Calculated properties

- Mg_6 cluster on the clean m-HfO2(-111) surface, lowest-energy isomer identified, without surface reaction: HSE06+D3(BJ)//r²SCAN+rVV10 (remark: the same calculation in r2SCAN+rVV10 missed its lab check; a larger cell may hold a lower, longer shape) binding energy per atom relative to free atoms (positive = bound) 1.27 eV, dissociation energy into adsorbed 4-atom and 2-atom clusters 0.80 eV